Compound; Space group; Theory; Frequency of the lowest Γ-point optical mode (negative values denote imaginary frequencies) [cm-1]
CdZnO2; P3m1; MACE-MPA-0 (machine-learned potential); 67.37